Computed values

α-cristobalite SiO2 (101) with silanol number αOH = 4.9 nm⁻² (single silanols), surface O atom (bonded to Si, and to Al of the adsorbate; 0.3 Å below the adsorbate-free surface's top heavy atom) beside the adsorbed product of the step O-AlMe(OiPr)* + H → O-Al(OiPr)(CH2)* + H2 (earlier: AlMe2(OiPr) monomer binds at O-H and loses Me as CH4), surface coverage 0.61 nm⁻² | HSE06 ΔSCF on r2SCAN+rVV10 geometries (remark: its lab check passed, but had no case like this; the product may have lower forms) | binding energy Eb of the oxygen 1s level with respect to the vacuum level of the surface without adsorbates (calibrated to one measured line): 536.74 eV | O 1s relative binding energy (substrate line set to zero): -1.21 eV
amorphous Al2O3 with 7.2 OH per nm², surface O atom (bonded to H and Al, and to Si of the adsorbate; 0.1 Å below the adsorbate-free surface's top heavy atom) beside intact adsorbed SiH3Cl, coverage 0.90 per nm² | HSE06 ΔSCF on r2SCAN+rVV10 geometries (remark: its lab check passed, but had no case like this; one small patch, and a learned potential made the glass; the surface is metastable, as it has a lower form; a bond of the surface opens) | binding energy Eb of the oxygen 1s level with respect to the vacuum level of the surface without adsorbates (calibrated to one measured line): 538.10 eV | O 1s relative binding energy (substrate line set to zero): 2.11 eV